Computed values

WC+SOC predicts that Hf<sub>3</sub>TaC<sub>2</sub>N<sub>2</sub> (space group P4/mmm, #123) has a calculated band-gap energy of 0.00 eV.
WC gives chalcopyrite CuAlTe<sub>2</sub> a calculated band-gap energy of 1.12 eV. In the lab, CuAlTe2 (I-42d) shows a band gap of 2.06 eV (approximate).